crystal & space group & functional & remark & enthalpy of mixing ΔH_mix from the P4/mmm end members SrAgAl6 and SrAgGa6 [meV/atom] \\
\hline
Ga5AlAgSr & P4mm, tetragonal & rMS-RPBEl & doubtful: the cell and its end members may not have kept one structure & 20.57 \\